According to transition-state theory on r²SCAN+rVV10 (no better than guessing on published processes), the initial uptake of MoO2Br2 with no inhibitor on bare Mo(110) against ZrO2(-111) (monoclinic, hydroxylated, 4.5 bridging OH per nm²) (gas-phase precursor at a pressure of 10 Pa) (remark: this method missed its lab check on sticking probabilities; first steps on ideal surfaces, not a film's selectivity; this approach missed its lab check on selectivity; uptake on Mo(110) may be too high; uptake on ZrO2 may be too high) has a log10 of the uptake rate on Mo(110) over that on ZrO2 (250 °C) of 0.0, a log10 of the uptake rate on Mo(110) over that on ZrO2 (400 °C) of 0.0 and a log10 of the uptake rate on Mo(110) over that on ZrO2 (550 °C) of 0.0.